Simulation summary

When Cs2KRbAg2P2 [#6] is calculated with GW (G0W0 from HSE06), the calculated band-gap energy is 2.13 eV.